Computed values

Q: What does DD-PBE0 on HSE06 geometries give for the N(i)-B(Al) associate in wurtzite AlN (charge 0, spin 1/2, about Cs symmetry, nucleus: N with 1 N at 1.36 Å, 1 B at 1.51 Å and 3 Al at 2.07 to 2.29 Å, part of the defect and with the most spin)?
A: The a_iso(¹⁴N) is 23.0 MHz, the axial part b of the ¹⁴N hyperfine interaction (A∥ = a_iso + 2b) is 31.3 MHz, the ¹⁴N NQCC is -4.79 MHz and the Voronoi atomic spin population ρ is 0.578 electrons.

Task: estimate the B3LYP-D4/C-PCM with no outer waters result for the aqueous [Ge(C6H4NO2)(OH)4]⁻ ion (octahedral, singlet, ligand bound by 1 carboxyl O and 1 ring N; ligand, in any protonation state: picolinate).
Answer: O–H distance for the bond involving the most positive hydrogen atom 0.968 Å, vibrational ZPE 387.2 kJ mol⁻¹ and Ge coordination number 6

Q: What does PBEsol on r²SCAN+rVV10 geometries give for a zero-bias MIM junction of FE Hf0.5Zr0.5O2(001) (Pca2_1) with W(110) on both sides (8 cation planes, ordered alloy, bcc W in-plane strained to the film, abrupt interfaces and one domain, polarization from a cubic fluorite reference pointing toward the top interface, single O atom inserted between cation planes 6 and 7 from the bottom, one per 79 Å², neutral) (remark: not checked against measurements; the added atom left the layer that it was put in)?
A: The formation energy of the added O, relative to O2 at 0 K, uncorrected is -2.37 eV.

Q: What does PBEsol on HSE06 geometries give for a Ga dangling bond (backed by three N) with added Cl (charge 0; 0.1 Å into the GaN from the interface at the Ga face (0001) of GaN; nearest its centre are Cl at 1.1 Å, Ga at 1.1 Å and N at 2.2 Å) in a stack of (0001) GaN capped with Al2SiO5 (remark: atoms' shifts narrowly missed their lab check; one small model of the interface; includes a wider rearrangement of the stack)?
A: The defect-induced initial-state O 1s CLS of a single atom at 3.6 Å from the centre of the defect is 0.76 eV, the defect-induced initial-state O 1s CLS of a single atom at 3.7 Å from the centre of the defect is 1.82 eV, the defect-induced initial-state Ga 2p CLS of a single atom at 3.8 Å from the centre of the defect is 0.07 eV, the defect-induced initial-state Ga 2p CLS of a single atom at 4.0 Å from the centre of the defect is 0.16 eV, the defect-induced initial-state N 1s CLS of a single atom at 4.1 Å from the centre of the defect is 0.14 eV and the defect-induced initial-state Ga 2p CLS of a single atom at 4.1 Å from the centre of the defect is 0.19 eV.